First-principles data

Compound; System; Functional; Remark; Free holes per dopant
SiGe (F-43m) with In on 1.56% of the Si sites (3.7×10²⁰ cm⁻³); ordered alloy, periodic array of neutral dopants, at the undoped r2SCAN lattice, no spin-orbit coupling; r2SCAN meta-GGA; not checked against measurements; 1